Formula & Space group & Method & Result \\
\hline
Ti$_{3}$VIn$_{2}$ & P-3m1 & DFT (r2SCAN) & DOS at the Fermi level 0.68 per eV per atom \\
BaYAgTe3 & P21/m & r²SCAN+rVV10 & ΔH$_{f}$ -1.49 eV per atom \\
BaTi$_{2}$TeO$_{8}$ & C2/m & DFT (r2SCAN) & ΔE$_{hull}$ 115 meV/atom; atomisation energy per atom 5.59 eV per atom; mass density 4.22 g/cm^3; spin-orbit-corrected formation energy per atom -2.550 eV per atom \\
MoFe$_{4}$Ru & F-43m & DFT (r2SCAN) & mean atomic volume 12.6 Å³/atom \\
V$_{2}$RhAu & P4/mmm & DFT (r2SCAN) & ΔH$_{f}$ -0.24 eV per atom \\
BaSm$_{2}$NiO$_{5}$ & Immm & r²SCAN+U shifted to the HSE06 gap & n$_{a}$(589 nm) 2.08; index of refraction for b-polarized light (589 nm) 2.06; refractive index n in the crystallographic c direction at λ = 589 nm 2.11 \\
ScZnAl & P-6m2 & DFT (r2SCAN) & free-carrier plasma frequency 5.01 eV; Fermi-surface rms average of v$_{F}$ 5.12 ×10⁵ m/s; ρ·λ 11.3 ×10⁻¹⁶ Ω m²; minimum plasma frequency 4.76 eV; largest principal value of ω$_{p}$ 5.48 eV; resistivity scaling figure of merit ρλ for the best axis 9.58 ×10⁻¹⁶ Ω m² \\
Ca$_{3}$Ta$_{4}$O$_{12}$F$_{2}$ & R-3m & DFT (r2SCAN) & ΔH$_{f}$ -3.41 eV per atom \\
Li$_{3}$CmSe$_{3}$ & R-3 & DFT (r2SCAN) & calculated minimum direct band gap 2.85 eV \\
YSnF$_{7}$ & P2$_{1}$ & DFT (r2SCAN) & electron DOS mass m$_{de}$ 0.82 m0; 300 K effective density of conduction-band states N$_{C}$ 1.9e+19 cm⁻³; splitting between the lowest and second-lowest conduction bands 0.82 eV; hole mass 19 m0; hole DOS effective mass 18 m0; effective density of states in the valence band at 300 K 1.8e+21 cm⁻³ \\
Li5PSe4F2 & Amm2 & DFT (r2SCAN) & Li–F nearest-neighbor distance 1.82 Å; P–Se nearest-neighbor distance 2.20 Å \\
VMn$_{2}$Co$_{5}$ & I4/mmm & DFT (r2SCAN) & mean atomic volume 11.8 Å³/atom \\
Sc$_{5}$AuIn$_{4}$ & P4/mmm & DFT (r2SCAN) & mean atomic volume 21.8 Å³/atom \\
SiP$_{4}$H$_{8}$ & P2$_{1}$/c & r²SCAN+rVV10 & ΔE$_{hull}$ 22 meV/atom; atomisation energy per atom 2.93 eV per atom; mass density 1.41 g/cm^3 \\
In$_{3}$SbS$_{2}$ & Pmn2$_{1}$ & r²SCAN+rVV10 & real part of the dielectric constant at a wavelength of 633 nm 4.0; imaginary permittivity ε″ at 633 nm 12 \\
antipolar orthorhombic HfO$_{2}$ & - & DFT (r2SCAN) & second-order elastic constant C$_{44}$ 138 GPa; second-order elastic constant C$_{55}$ 108 GPa; second-order elastic constant C$_{66}$ 106 GPa \\
Fe$_{9}$Ir$_{3}$B$_{4}$ & Pm & DFT (r2SCAN) & Fe–B nearest-neighbor distance 2.09 Å; Ir–B nearest-neighbor distance 2.12 Å \\
Sc$_{2}$TiTaN$_{4}$ & P2/m & DFT (r2SCAN) & CIELAB lightness 84; a* (CIELAB colour) -2; CIELAB b* 45; metric chroma C*$_{ab}$ 45 \\
BaHfF$_{6}$ & R-3m & DFT (r2SCAN) & 5p-projected electron count per Ba site in the occupied bands 6.0; Ba 5p-band center vs. VBM (occupied states) -8.45 eV; 5d-projected electron count per Hf site in the occupied bands 1.5; Hf 5d-band center vs. VBM (occupied states) -2.46 eV; 2p-projected electron count per F site in the occupied bands 5.6; F 2p-band center vs. VBM (occupied states) -1.44 eV \\
LaY$_{2}$Pt$_{4}$ & Immm & DFT (r2SCAN) & second-order elastic constant C$_{11}$ 131 GPa; second-order elastic constant C$_{12}$ 86.2 GPa; second-order elastic constant C$_{13}$ 91.5 GPa; second-order elastic constant C$_{22}$ 163 GPa; second-order elastic constant C$_{23}$ 117 GPa; second-order elastic constant C$_{33}$ 168 GPa \\
Ca4AmN5 & I4/m & DFT (r2SCAN) & mean atomic volume 14.6 Å³/atom \\
ScNi$_{5}$P$_{2}$ & Immm & DFT (r2SCAN) & mean atomic volume 12.1 Å³/atom \\
Ca$_{5}$MgCl$_{12}$ & C2/m & r²SCAN+rVV10 & ΔE$_{hull}$ 35 meV/atom; atomisation energy per atom 4.27 eV per atom; mass density 2.26 g/cm^3 \\
PdAg$_{2}$Zn$_{5}$ & I4/mmm & DFT (r2SCAN) & 4d-projected electron count per Pd site in the occupied bands 9.6; mean energy of the filled palladium 4d states measured from the Fermi level -3.57 eV; 4d-projected electron count per Ag site in the occupied bands 9.9; mean energy of the filled silver 4d states measured from the Fermi level -5.44 eV; 3d-projected electron count per Zn site in the occupied bands 10; mean energy of the filled zinc 3d states measured from the Fermi level -7.83 eV \\